Computed values

RPBE on rescaled PBEsol geometries predicts that a free-standing 1.84 nm thick (110) film of Ni (Fm-3m) (15 atomic layers, 300 K, current along [001]) (remark: not checked against measurements) has a G_ball/W of 30.7 G₀/nm, a specific ballistic conductance G_b/A of 1.26 ×10¹⁵ S/m², a ballistic conductance per unit area normalised by its bulk value of 0.716, an electrical conductivity normalized to the bulk value for the same constant relaxation time of 0.662 and a majority-spin fraction of the ballistic conductance of 33 %.